1. hydroxylated low-cristobalite SiO2(101) with 4.9 non-geminal silanols per nm², etch step (*O)3Si(OH) + HF(g) + HF(g) → (*O)3SiF + HF(g) + H2O(g) (HF replacing OH, with a second HF as the proton's relay), surface area of 1.63 nm² per cell: RPBE//r2SCAN+rVV10 (remark: r2SCAN+rVV10 missed its lab check on barriers) intrinsic barrier from the adsorbed state 1.19 eV, max_(i<j) (E_j − E_i) along the reaction path, including desorption 1.19 eV
2. Si(110), with one H on each top Si atom, etch step (*Si)(*SiH)2Si• + CH2F2(g) → (*Si)(*SiH)2SiF + CH2F(g) (the dangling bond taking F from CH2F2), 1.25 nm² cell: HSE06-D3(BJ)//r2SCAN+rVV10 with a ωB97M-V cluster correction (remark: r2SCAN+rVV10 missed its lab check on barriers; semilocal DFT tends to lower or remove radicals' barriers) ΔE‡ relative to the adsorbed reactants 1.24 eV, transition-state energy relative to the separated reactants 1.11 eV, transition-state energy relative to the adsorbed products 1.83 eV, ΔE_overall (maximum of later-state minus earlier-state energy, incl. desorption) 1.24 eV